Computed values

Crystal  Symmetry  System  Method  Result
CoNiSi4  No. 123  biaxially strained by -1.2% in the (001) plane  MS2  average DOS within approximately ±0.2 eV of the Fermi level 0.174 states/eV per atom
SnSeTe  P3m1  on the lattice of PtSeTe  LDA (VWN)  average DOS within approximately ±0.2 eV of the Fermi level 0.401 states/eV per atom; ⟨vF⟩ 9.707 10⁵ m/s